First-principles data

Crystal	System	Functional	Remark	Result
amorphous In-Ga-Zn oxide (In:Ga:Zn = 1:3:2)	Zn atom (neighbours O at 1.92, 1.93, 1.96 and 2.08 Å; nearest metal Zn at 2.78 Å; 3.02 Å from the defect) at interstitial H (charge 0; as H on metal; nearest metals In at 2.2 Å, Ga at 2.7 Å, Ga at 2.9 Å, Zn at 3.0 Å and Zn at 3.0 Å)	LAK on r2SCAN geometries	a learned potential made the glass; this form is never the stable one in HSE06	l = 0 component of the spin population in the atom's PAW augmentation sphere -0.001 electrons; atomic p spin population (PAW sphere) -0.001 electrons; spin-up minus spin-down d occupation in the atom's PAW sphere 0.000 electrons
In-Zn-O in the amorphous phase (In:Zn at. ratio 1:5)	O atom (neighbours Zn at 1.93 Å (which has 4 O), Zn at 2.05 Å (4 O), In at 2.16 Å (6 O), In at 2.23 Å (6 O); 5.12 Å from the defect) at interstitial H (charge 0; as H on metal; nearest metals Zn at 1.7 Å, Zn at 1.7 Å, In at 2.8 Å, Zn at 3.0 Å and In at 3.0 Å)	LAK on r2SCAN geometries	a learned potential made the glass; the structure isn't a minimum in HSE06; this form is never the stable one in HSE06	l = 0 component of the spin population in the atom's PAW augmentation sphere 0.002 electrons; atomic p spin population (PAW sphere) 0.074 electrons
underdense amorphous InGaZnO4 of density 4.75 g/cm³	Ga atom (neighbours O at 1.82, 1.84, 1.88 and 1.89 Å; nearest metal In at 2.79 Å; 4.7 Å from the defect) at an O vacancy (charge +1; the missing O was bonded to 3 In and 1 Ga; nearest metals In at 2.0 Å, In at 2.3 Å, In at 2.5 Å, Ga at 2.7 Å and Zn at 3.5 Å)	r2SCAN	a learned potential made the glass; this form is never the stable one in HSE06	l = 0 component of the spin population in the atom's PAW augmentation sphere 0.004 electrons; atomic p spin population (PAW sphere) 0.003 electrons; spin-up minus spin-down d occupation in the atom's PAW sphere 0.001 electrons
In-Zn-O in the amorphous phase (In:Zn at. ratio 1:3)	Zn atom (neighbours O at 1.91, 1.98, 1.99 and 2.05 Å; H at 2.24 Å; nearest metal Zn at 2.70 Å; 2.24 Å from the defect) at interstitial H (charge 0; as H on metal; nearest metals Zn at 1.7 Å, Zn at 2.0 Å, Zn at 2.2 Å, Zn at 2.7 Å and Zn at 2.8 Å)	r2SCAN	a learned potential made the glass; the structure isn't a minimum in HSE06; this form is never the stable one in HSE06	l = 0 component of the spin population in the atom's PAW augmentation sphere -0.004 electrons; atomic p spin population (PAW sphere) -0.004 electrons; spin-up minus spin-down d occupation in the atom's PAW sphere 0.005 electrons
In-Ga-O in the amorphous phase (In:Ga at. ratio 1:5)	In atom (neighbours O at 2.06, 2.12, 2.16, 2.17, 2.27 and 2.36 Å; nearest metal Ga at 3.06 Å; 4.3 Å from the defect) at an O vacancy holding one H (charge 0; as H on metal; the missing O was bonded to 1 In and 2 Ga; nearest metals Ga at 1.8 Å, In at 2.1 Å, Ga at 2.7 Å, Ga at 3.5 Å and Ga at 3.6 Å)	r2SCAN	a learned potential made the glass; it may ionize in a larger cell; this form is never the stable one in HSE06	l = 0 component of the spin population in the atom's PAW augmentation sphere 0.005 electrons; atomic p spin population (PAW sphere) 0.001 electrons; spin-up minus spin-down d occupation in the atom's PAW sphere 0.000 electrons
amorphous indium gallium zinc oxide with an atomic ratio of In:Ga:Zn = 2:1:1	O atom (neighbours Zn at 2.00 Å (which has 4 O), Zn at 2.04 Å (4 O), In at 2.07 Å (4 O), In at 2.43 Å (5 O); 3.27 Å from the defect) at an O vacancy (charge +1; the missing O was bonded to 2 In and 2 Zn; nearest metals In at 2.1 Å, Zn at 2.2 Å, In at 2.3 Å, Zn at 2.5 Å and Zn at 3.5 Å)	LAK on r2SCAN geometries	a learned potential made the glass; it may ionize in a larger cell; this form is never the stable one in HSE06	l = 0 component of the spin population in the atom's PAW augmentation sphere 0.005 electrons; atomic p spin population (PAW sphere) 0.066 electrons
In-Zn-O in the amorphous phase (In:Zn at. ratio 1:2)	In atom (neighbours O at 2.05, 2.07, 2.08 and 2.30 Å; nearest metal Zn at 2.86 Å; 2.09 Å from the defect) at an O vacancy (charge +1; the missing O was bonded to 2 In and 1 Zn; nearest metals Zn at 1.7 Å, In at 2.1 Å, In at 2.1 Å, Zn at 2.9 Å and Zn at 3.2 Å)	LAK on r2SCAN geometries	a learned potential made the glass; this form is never the stable one in HSE06	l = 0 component of the spin population in the atom's PAW augmentation sphere 0.020 electrons; atomic p spin population (PAW sphere) 0.034 electrons; spin-up minus spin-down d occupation in the atom's PAW sphere 0.011 electrons
amorphous indium gallium zinc oxide with an atomic ratio of In:Ga:Zn = 1:1:2	Ga atom (neighbours O at 1.81, 1.83 and 1.84 Å; nearest metal Ga at 3.16 Å; 1.81 Å from the defect) with the most spin in its sphere at an O vacancy (charge +1; the missing O was bonded to 1 Ga and 3 Zn; nearest metals Ga at 1.8 Å, Zn at 2.1 Å, Zn at 2.2 Å, Zn at 2.2 Å and In at 2.9 Å)	r2SCAN	a learned potential made the glass; it may ionize in a larger cell; this form is never the stable one in HSE06	l = 0 component of the spin population in the atom's PAW augmentation sphere 0.048 electrons; atomic p spin population (PAW sphere) 0.055 electrons; spin-up minus spin-down d occupation in the atom's PAW sphere 0.015 electrons
amorphous Ga-Zn oxide (Ga:Zn = 2:1)	Zn atom (neighbours O at 1.95, 2.02, 2.06 and 2.08 Å; H at 1.74 Å; nearest metal Ga at 2.79 Å; 1.74 Å from the defect) at interstitial H (charge 0; as H on metal; nearest metals Zn at 1.7 Å, Zn at 1.8 Å, Zn at 2.1 Å, Ga at 3.3 Å and Ga at 3.5 Å)	LAK on r2SCAN geometries	a learned potential made the glass; this form is never the stable one in HSE06	l = 0 component of the spin population in the atom's PAW augmentation sphere -0.014 electrons; atomic p spin population (PAW sphere) -0.006 electrons; spin-up minus spin-down d occupation in the atom's PAW sphere 0.084 electrons
amorphous indium gallium zinc oxide with an atomic ratio of In:Ga:Zn = 1:4:1	H atom (neighbours Ga at 1.83 Å (which has 4 O); nearest O at 2.64 and 2.74 Å; H at 0.908 Å) at an O vacancy holding two H (charge +1; as H2; the missing O was bonded to 1 In and 2 Ga; nearest metals Ga at 2.1 Å, In at 2.5 Å, Ga at 2.6 Å, Ga at 2.9 Å and Ga at 3.4 Å)	r2SCAN	a learned potential made the glass; this form is never the stable one in HSE06	l = 0 component of the spin population in the atom's PAW augmentation sphere 0.031 electrons
non-crystalline Ga2O3	Ga atom (neighbours O at 1.81, 1.86, 1.93 and 1.98 Å; nearest metal Ga at 2.94 Å; 4.92 Å from the defect) at an O vacancy (charge +1; the missing O was bonded to 3 Ga; nearest metals Ga at 1.8 Å, Ga at 1.8 Å, Ga at 1.9 Å, Ga at 3.4 Å and Ga at 3.5 Å)	LAK on r2SCAN geometries	a learned potential made the glass; this form is never the stable one in HSE06	l = 0 component of the spin population in the atom's PAW augmentation sphere 0.002 electrons; atomic p spin population (PAW sphere) 0.002 electrons; spin-up minus spin-down d occupation in the atom's PAW sphere 0.001 electrons
amorphous In-Ga-Zn oxide (In:Ga:Zn = 1:2:1)	O atom (neighbours Ga at 1.84 Å (which has 3 O), Ga at 1.90 Å (4 O), Ga at 1.92 Å (4 O); 2.83 Å from the defect) at an O vacancy (charge +1; the missing O was bonded to 3 Ga; nearest metals Ga at 1.8 Å, Ga at 1.9 Å, Ga at 2.1 Å, Zn at 2.7 Å and Ga at 3.6 Å)	HSE06 on r2SCAN geometries	a learned potential made the glass; this form is never the stable one in HSE06	l = 0 component of the spin population in the atom's PAW augmentation sphere 0.007 electrons; atomic p spin population (PAW sphere) 0.054 electrons
amorphous In-Ga-Zn oxide (In:Ga:Zn = 3:2:1)	In atom (neighbours O at 2.10, 2.11, 2.14, 2.19, 2.20 and 2.33 Å; nearest metal Ga at 3.01 Å; 4.39 Å from the defect) at interstitial H (charge 0; as H on metal; nearest metals Zn at 1.7 Å, Zn at 2.3 Å, Ga at 2.9 Å, Ga at 3.2 Å and Ga at 3.3 Å)	HSE06 on r2SCAN geometries	a learned potential made the glass; the structure isn't a minimum in HSE06; this form is never the stable one in HSE06	l = 0 component of the spin population in the atom's PAW augmentation sphere 0.001 electrons; atomic p spin population (PAW sphere) 0.002 electrons; spin-up minus spin-down d occupation in the atom's PAW sphere 0.002 electrons
non-crystalline In2O3	O atom (neighbours In at 2.11 Å (which has 5 O), In at 2.19 Å (6 O), In at 2.31 Å (6 O), In at 2.37 Å (4 O); 3.1 Å from the defect) at an O vacancy (charge +1; the missing O was bonded to 4 In; nearest metals In at 2.0 Å, In at 2.3 Å, In at 2.4 Å, In at 2.8 Å and In at 4.0 Å)	HSE06 on r2SCAN geometries	a learned potential made the glass; it may ionize in a larger cell; this form is never the stable one in HSE06	l = 0 component of the spin population in the atom's PAW augmentation sphere 0.009 electrons; atomic p spin population (PAW sphere) 0.081 electrons
amorphous In-Ga-Zn oxide (In:Ga:Zn = 4:2:3)	O atom (neighbours Zn at 2.04 Å (which has 4 O), In at 2.17 Å (5 O), In at 2.24 Å (5 O), In at 2.26 Å (5 O); 2.33 Å from the defect) at interstitial H (charge 0; as H on metal; nearest metals In at 2.0 Å, In at 2.2 Å, Ga at 2.3 Å, In at 2.5 Å and In at 3.3 Å)	r2SCAN	a learned potential made the glass; this form is never the stable one in HSE06	l = 0 component of the spin population in the atom's PAW augmentation sphere 0.004 electrons; atomic p spin population (PAW sphere) 0.091 electrons
In-Ga-O in the amorphous phase (In:Ga at. ratio 1:2)	Ga atom (neighbours O at 1.81, 1.81 and 1.83 Å; nearest metal Ga at 2.76 Å; 2.3 Å from the defect) at an O vacancy (charge +1; the missing O was bonded to 4 Ga; nearest metals Ga at 1.9 Å, Ga at 2.3 Å, Ga at 2.3 Å, Ga at 2.4 Å and Ga at 3.2 Å)	HSE06 on r2SCAN geometries	a learned potential made the glass; this form is never the stable one in HSE06	l = 0 component of the spin population in the atom's PAW augmentation sphere 0.008 electrons; atomic p spin population (PAW sphere) 0.040 electrons; spin-up minus spin-down d occupation in the atom's PAW sphere 0.023 electrons